DFT results

| Crystal | Symmetry | Case | Theory | Remark | Result |
|---|---|---|---|---|---|
| VHf2TiO8 | C222 | - | DFT-r2SCAN | - | formation enthalpy -3.31 eV/atom |
| AgLiNi4Zr4 | P4/mnc | - | PET-OMat-S (machine-learned potential) | - | bulk modulus K 114 GPa |
| AgHg2InSe2S2 | P1 | - | DFT-HSE06 | doubtful: it includes the strain energy of another functional's geometry | energy difference ΔE with respect to the Fmm2 ordered configuration -0.835 meV per atom |
| CF4 | C2/c | 8 GPa | vdW-DF2 | - | lowest optical phonon frequency at Γ (imaginary shown as negative) 97.42 cm⁻¹ |
| NiOs2W | P4/mmm | - | DFT-r2SCAN | - | elastic stiffness coefficient c13 270.8 GPa; elastic stiffness coefficient c33 496.0 GPa; elastic stiffness coefficient c44 228.8 GPa; ν (Hill average) 0.272; longitudinal wave velocity of the polycrystalline aggregate 5.545 km s⁻¹; isotropic aggregate VS 3.105 km s⁻¹ |
| LaSn | Cmcm | +3% shear strain between [100] and [010] | DFT-HSE06 | - | average DOS within approximately ±0.2 eV of the Fermi level 0.589 states/eV per atom; mean Fermi velocity ⟨vF⟩ 4.216 10⁵ m/s |
| Rh6V7 | R-3m | - | SevenNet-0 (machine-learned potential) | - | lowest optical phonon frequency at Γ (imaginary shown as negative) 47.45 cm⁻¹ |
| CoSr2O3H | Immm | - | rMS-RPBEl | doubtful: it includes the strain energy of another functional's geometry | formation enthalpy -1.70 eV/atom |